Formula & Symmetry & Case & Theory & Remark & Result \\
\hline
amorphous oxide of In and Zn in the atomic ratio 1:1 & - & O atom (bonded to 2 In and 2 Zn; 2.86 Å from the defect) at an O vacancy holding two H (charge +2; as one H on metal and a hydroxyl; the missing O was bonded to 3 In and 1 Zn; nearest metals Zn at 1.8 Å, In at 2.2 Å, In at 2.3 Å, In at 2.8 Å and In at 3.0 Å) & LAK on r2SCAN geometries & such values missed their lab check; a learned potential made the glass & ¹⁷O NMR quadrupolar coupling parameter C_Q 1.49 MHz \\
(0001) face of bare titanium & - & ordered monolayer of the carboxylic acid C9H18O2 (R-COOH → RCOO* + ½ H2, R = octyl), 3.85 molecules/nm², 2 per cell & optB88-vdW on rev-vdW-DF2 geometries & not checked against measurements; r2SCAN+rVV10's magnetism here may be an artefact; noisy by about 0.05 eV & φ (uncoated substrate) 4.58 eV \\
CH3OH* → CH3O* + H* step on ruthenium(10-15) carrying 1.2 preadsorbed 1,3-cyclohexadiene (chd) molecules per nm² & - & 1.69 nm² cell, chd: 1,3-cyclohexadiene & harmonic transition-state theory on r2SCAN+rVV10//rev-vdW-DF2 & the same calculation in rev-vdW-DF2 missed its lab check on clean surfaces' barriers & base-10 logarithm of the forward reaction rate constant in s⁻¹ at 200 °C 8.7; base-10 logarithm of the forward reaction rate constant in s⁻¹ at 300 °C 9.4; base-10 logarithm of the forward reaction rate constant in s⁻¹ at 400 °C 10.0; log10 of the reverse rate constant in s⁻¹ at 300 °C, per site at unit coverages 0.0 \\
gas-phase reaction Ru(cyclo[CHCHCHCHN])(EtCp) + C6H5OH → Ru(OC6H5)(cyclo[CHCHCHCHN]) + EtCpH & - & second reactant: a molecular model of a phenolic hydroxyl; surface modeled: an oxidised carbon mask, or a resist; EtCpH: 1-ethylcyclopentadiene & ωB97X-D3(BJ) & - & entropy of the singlet transition state relative to the separated reactants at 298 K and 1 bar -186.6 J/(mol K); ΔZPE‡ (singlet, relative to separated reactants) -12.8 kJ/mol \\
NiSi & Pnma & randomly placed Nb atoms on Ni sites, 12.0 per 100 lattice sites, or 24% of the Ni sites & DFT-PBEsol & the lattice partly rebuilt itself on relaxing; a cell changed shape, which a film might not allow; not fully relaxed & typical d_NN(Nb–Nb) 2.96 Å; typical nearest-neighbor distance from Nb to Ni 2.75 Å; typical nearest-neighbor distance from Nb to Si 2.51 Å; typical d_NN(Ni–Ni) 2.61 Å; typical nearest-neighbor distance from Ni to Si 2.27 Å; typical d_NN(Si–Si) 2.57 Å \\
4H-SiC & P63mc & O on C's site next to Ti on Si's site, 4H polytype, charge +1, spin 1/2, on the hexagonal site of C and the quasi-cubic site of Si, about Cs symmetry, nucleus: Ti with 3 C at 2.00 to 2.14 Å and 1 O at 2.13 Å, part of the defect and with the most spin & DFT-HSE06 & transition-metal guests' couplings missed their lab check; the orbital term is left out, and may be large & ⁴⁷Ti anisotropic hyperfine coupling b (A∥ = a + 2b) 13.8 MHz \\
amorphous InGaZnO_x (In/Ga/Zn molar ratio 1/2/1) & - & O atom (neighbours Ga at 1.81 Å (which has 4 O), In at 2.01 Å (5 O), Zn at 2.48 Å (5 O)), quenched structure 6, no defects, broadening of 1 eV, energy axis shifted so the ZnO peak matches experiment & r2SCAN with a full core hole & such values missed their lab check; a learned potential made the glass & photon energy at which the O K-edge absorption cross section first reaches 0.25 Mb 531.22 eV; E_centroid (O K-edge XAS, 528–548 eV) 538.29 eV; O K-edge XANES peak energy (peak 1 of 3) 533.0 eV; energy of the 2nd of 3 peaks in the O K-edge XANES 536.0 eV; position of the 3rd of 3 oxygen K-edge X-ray absorption peaks 547.1 eV \\
Si/GaAs(110) (single adatom, bare surface) & - & - & rev-vdW-DF2 & the same calculation in r2SCAN+rVV10 missed its lab check on barriers; the adatom is metastable, as it's lower once it enters or rearranges the surface & adatom migration barrier for hopping in the most favorable direction 0.478 eV; second-lowest directional hopping barrier for surface diffusion 0.906 eV \\
TiSi & Pnma & Zr on Si's site & RPBE on r2SCAN geometries & not checked against measurements & dissolution energy of Zr with elemental bulk Zr and Si as reference states 3.55 eV \\
gaseous NiCp(NO) & - & 10 Pa in 100 Pa N2 & unimolecular rate theory on CCSD(T)//PBE0-D3(BJ) & the same calculation in ωB97M-V missed its lab check on main-group rates; the program warned about an electronic state & lg(k_upper / s⁻¹) at 100 °C, one-step unimolecular decomposition, sum over channels -27.3; lg(k_upper / s⁻¹) at 200 °C, one-step unimolecular decomposition, sum over channels -17.3; lg(k_upper / s⁻¹) at 300 °C, one-step unimolecular decomposition, sum over channels -10.8; lg(k_upper / s⁻¹) at 400 °C, one-step unimolecular decomposition, sum over channels -6.3; lower bound on the temperature at which the total one-step unimolecular decomposition rate reaches 0.01 s⁻¹ 535 °C \\
a 3-atom Bi cluster on monolayer WS2 & - & lowest form found, unreacted with the surface & r2SCAN+rVV10 & this method missed its lab check & energy per atom to break the cluster up completely into isolated adatoms on the surface 1.41 eV; single-atom removal energy, referenced to an isolated adatom on the surface 2.16 eV; E_b = (E_slab + n E_atom − E_cluster/slab)/n 1.69 eV \\
wurtzite aluminum nitride & - & nearest-neighbor V(Al)–Hf(Al) pair, charge -1, spin 1/2, about C1 symmetry, nucleus: Al with 4 N at 1.87 to 1.89 Å, 1.87 Å from the atom with the most spin & r2SCAN on HSE06 geometries & - & N↑ − N↓ in the atom's Voronoi cell -0.001 electrons \\
amorphous InGaZnO4 with 6.9 OH/nm² & - & band of the C-C stretch of CH3 bonded to C (mixed with the wag of SiH2 bonded to N and O; the lower in wavenumber of 2 such; 2 modes per cell) at the reacting site before the step O-H* + O-SiH2(NEt2)* → (O)2SiH2* + HNEt2 (earlier: SiH2(NEt2)2 binds at O-H and loses NEt2 as HNEt2), A_cell = 1.2 nm² & r2SCAN+rVV10 & such values missed their lab check in r2SCAN+rVV10; one small patch, and a learned potential made the glass & intensity-weighted mean harmonic frequency 937 cm-1 \\
Si(100)-(2×1):H with one H per dimer atom & - & etch step (*Si)2(*SiH)SiBr + Br2(g) → (*Si)2SiBr2 + *SiHBr (Br2 breaking the Si-Si dimer bond), 1.18 nm² slab model & r2SCAN+rVV10 & - & Si···Br distance in the TS, shorter of the two bonds that form 2.78 Å; Si-Br distance at the TS (longer of the two bonds formed) 5.03 Å; TS bond distance of the Br–Br bond cleaved in the reaction 2.47 Å; TS bond distance of the Si–Si bond cleaved in the reaction 2.70 Å \\
SiH3SiH2 adsorbed on Rh(211) precovered with 1.7 acac per nm² & - & 1.78 nm² cell, acac: acetylacetonate & rev-vdW-DF2 & this method missed its lab check on clean surfaces & formation energy w.r.t. SiH4(g) + H2(g) -1.64 eV \\
the aqueous oxidation of the Zn-Se bond of Zn(OH)(H2O)2-SeH (a cluster model of ZnSe) by H2O2 & - & 3 further explicit waters, etchant at 1 mol/L, an alternative to the lowest path found, multistep oxidation & LC-ωPBE-D3(BJ)/SMD//B3LYP-D4 & this method missed its lab check; rough, as a constrained structure stands in for a saddle; the metal has fewer neighbors than in many solids, so may react far more easily than its film; the metal may hold too few waters; ωB97M-V's barriers on metals are below measured ones & Gibbs free energy barrier at 25 °C (largest rise from the reactants or any preceding minimum) 139.9 kJ/mol \\
amorphous Ga-Zn oxide (Ga:Zn = 1:1) & - & O atom (bonded to 2 Ga and 1 Zn; 3.19 Å from the defect) at an O vacancy (charge +2; the missing O was bonded to 2 Ga and 1 Zn; nearest metals Ga at 2.0 Å, Ga at 2.4 Å, Zn at 2.7 Å, Ga at 3.5 Å and Ga at 3.7 Å) & DFT-r2SCAN & such values missed their lab check; a learned potential made the glass & ¹⁷O NMR quadrupolar coupling parameter C_Q 6.13 MHz; EFG asymmetry parameter η 0.48 \\
polar orthorhombic ZrO2 (space group 29) with cation-site La at 6.25% and compensating O vacancies on 1.56% of the O sublattice & - & in-plane lattice fixed to the polar phase's (111) plane at -3% biaxial strain, most stable orientation of this phase, one Zr30La2O63 special quasirandom structure & HSE06 on r2SCAN+rVV10 geometries & not checked against measurements & film energy relative to the polar orthorhombic phase (Pca2_1) film -1.5 meV per formula unit \\
a Si vacancy near the interface of SiO2 on 4H-SiC(1-100) & - & 1.0 Å into the 4H-SiC from interface 1, at a site bonded to 3 C + 1 O & HISS & one site in one model; includes a wider rearrangement of the stack; its rebonding leaves an atom further out short of a bond; not converged with the cell's size; the same calculation in HSE06 missed its lab check & effective correlation energy U_eff at charge state -3 -0.23 eV \\
RhSi deposition by thermal ALD on (011)-oriented, silicon-terminated RhSi (isostructural with MnP, b < a < c) exposed to Rh(CH2CHCH2)(CO)2 and then Si3H8 in each cycle & - & doses: 10 Pa for 2 s then 100 Pa for 10 s, with 5 s purges & a mean-field microkinetic model on RPBE//rev-vdW-DF2 (worse than guessing on published processes) & this model missed its lab check; growth from the precursor alone may be false; the model has no sink for the precursor's carbon, so any that stays limits growth; unlimited, CVD-like growth from an endless supply of gas, off the film's composition, with solid C favoured & net Si loading per cycle at T = 300 °C 0.70 atoms/nm² \\
hydrogenated amorphous carbon (a-C:H) with 36% H (modelled as C96H54) & - & reaction C=C + HBr → C(Br)-CH of one molecule with one C=C bond, at one 1.34 Å bond picked as typical, with the attacked C bonded to 1 H and 2 C, and the double bond's other C to 3 C at angles of 114° and 123° to the bond & PBE0-D3(BJ) on r2SCAN+rVV10 geometries & the same calculation in r2SCAN+rVV10 missed its lab check on reaction energies; the glass is a bond-switching model & overall reaction energy from the free gas molecule and guest-free glass to the product (negative if downhill) 1.18 eV \\
amorphous In-Ga-Zn oxide (In:Ga:Zn = 3:1:1) & - & O atom (of those within 4 Å) whose 1s level changes most at interstitial H (charge -1) & HSE06 on r2SCAN geometries & such values missed their lab check; a learned potential made the glass; some sites aren't minima in HSE06; some sites include a lasting rearrangement of the glass; most sites probably have a lower form & mean magnitude of the ¹⁷O quadrupolar coupling constant C_Q over the 3 sites coordinated by 3 In and 1 Zn 3.91 MHz; size of the quadrupole coupling C_Q of ¹⁷O, mean over the 5 sites where it's bonded to 4 In 2.71 MHz; mean magnitude of the ¹⁷O quadrupolar coupling constant C_Q over the 3 sites coordinated by 1 In and 2 Ga 4.77 MHz; average of abs(C_Q) for oxygen-17 over the 3 sites where it is bound to 1 In, 1 Ga and 1 Zn 4.62 MHz \\
TaB2 (tantalum diboride) & P6/mmm & Sn(Ta) defect & DFT-r2SCAN & - & q_Bader(Sn) 1.24 e; atomic magnetic moment of tin 0 Bohr magnetons; trace of the relaxation volume tensor 6.8 Å³; d_min(Sn-B) 2.47 Å; d_min(Sn-Ta) 3.11 Å \\
amorphous InGaZnO_x (In/Ga/Zn molar ratio 1/3/6) & - & O atom (bonded to 1 Ga and 3 Zn; 3.83 Å from the defect) at an O vacancy (charge +2; the missing O was bonded to 1 Ga and 2 Zn; nearest metals Zn at 2.3 Å, Zn at 2.4 Å, Zn at 2.9 Å, Ga at 3.0 Å and Ga at 3.1 Å) & DFT-r2SCAN & such values missed their lab check; a learned potential made the glass; includes a lasting rearrangement of the glass & ¹⁷O NMR quadrupolar coupling parameter C_Q -4.57 MHz; EFG asymmetry parameter η 0.61 \\
zinc-blende GaP & F-43m & interstitial B, with the pure elements as reservoirs & DFT-HSE06 & a lower state may be missing; not checked against measurements & ΔH_f (E_F = E_VBM + E_g/2) 4.20 eV; energetically most favorable charge state, Fermi level halfway between VBM and CBM 1 e; defect formation energy at the valence band maximum (q = +3) 2.94 eV; defect formation energy at the valence band maximum (q = +1) 3.07 eV; defect formation energy at the valence band maximum (q = -1) 5.99 eV \\
amorphous InGaZnO_x (In/Ga/Zn molar ratio 3/2/1) & - & Ga atom (bonded to 4 O; 3.24 Å from the defect) at interstitial H (charge +1; as a hydroxyl; nearest metals In at 2.5 Å, Zn at 2.5 Å, Zn at 2.8 Å, In at 2.9 Å and In at 3.0 Å) & DFT-r2SCAN & such values missed their lab check; a learned potential made the glass & quadrupole interaction constant C_Q of the ⁷¹Ga nucleus 13.1 MHz; EFG asymmetry parameter η 0.86 \\
dissociation of adsorbed CH2NH2 into adsorbed CH2 and NH2 on the Si-terminated Mo5Si3(110) surface & - & - & optB88-vdW//rev-vdW-DF2 & the same calculation in rev-vdW-DF2 missed its lab check & activation energy from the adsorbed reactant 1.18 eV \\
restructured a-Si3N4 with NH2 and NH & - & recoil ejection of N from the surface, 1.16 nm² slab at 0 K, N launched along the outward normal from 2.80 Å below the top atom, 3 bonds to substrate Si & r2SCAN molecular dynamics & not checked against measurements; a learned potential made the glass & estimated outward kinetic energy E_k retained by the nitrogen atom after ejection by a recoil of 11.79 eV 0.50 eV; estimated outward kinetic energy E_k retained by the nitrogen atom after ejection by a recoil of 13.94 eV 2.94 eV \\
amorphous In-Ga-Zn oxide (In:Ga:Zn = 3:1:2) & - & O atom (bonded to 4 In; 3.86 Å from the defect) at an O vacancy holding two H (charge 0; as two H on metals; the missing O was bonded to 1 In and 2 Zn; nearest metals Zn at 2.0 Å, In at 2.0 Å, Zn at 2.3 Å, In at 3.2 Å and Ga at 3.5 Å) & HSE06 on r2SCAN geometries & such values missed their lab check; a learned potential made the glass & ¹⁷O NMR quadrupolar coupling parameter C_Q 2.87 MHz \\
adsorbed NH2 on bare Ni(100) & - & molecular adsorption, coverage 1.04 nm⁻² & r2SCAN+rVV10 & - & q_ads (Bader, net) -0.40 e; ΔΦ_ads -0.40 eV; absolute Hirshfeld spin moment of the adsorbate 0.05 Bohr magnetons \\
the reaction HF* → F* + H* on Si-terminated PtSi(011) (axes b < a < c) precovered with 5.7 F per nm² & - & 1.58 nm² cell & rev-vdW-DF2 & the surface itself rearranges; counts from the reactant's rearranged layer; the top may be too high, as its layer is in a higher form than the reactant's & transition-state F–H bond length for the bond being broken 1.20 Å; absolute value of the transition-state imaginary frequency, frozen slab 858 cm-1; q_Bader(ads) at the TS -0.34 e; ZPE correction to E_a,fwd -0.15 eV \\
GaF3(01-12) at its fivefold site & - & reaction Ga* + 3 F* + Htfac(g) → Ga vacancy + GaF2(tfac)(g) + HF(g) (tfac = trifluoroacetylacetonate) at a top Ga atom (originally bonded to 5 F), 2.01 nm² cell & rev-vdW-DF2//r2SCAN+rVV10 & r2SCAN+rVV10 missed its lab check on which materials etch & energy of the overall reaction per atom removed 2.98 eV \\